Calculated properties

Within PBEsol, Li2AlIrO4 (No. 10) (+1% (100) biaxial strain) is found to have a static permittivity of 19.9.
Within SG4, Hf2WAl3 (No. 166) ([0001] axis strained uniaxially by +1.5%) is found to have a volume of 17.4 Å³ per atom.
PtInSi (No. 216) was studied in r²SCAN, where its density of states within about 0.2 eV of the Fermi level equals 0.335 states/eV per atom, its mean Fermi velocity equals 9.566 10⁵ m/s, its Drude plasma energy (mean over directions) equals 6.841 eV and its resistivity times mean free path, ρλ (mean over directions) equals 11.30 10⁻¹⁶ Ω m².
Within Tersoff (force field), SiGe (Fmmm) (remark: doubtful: it relaxed to a cell whose proportions differ from the given one's by over 8%) is found to have a volume of 22.6 Å³ per atom.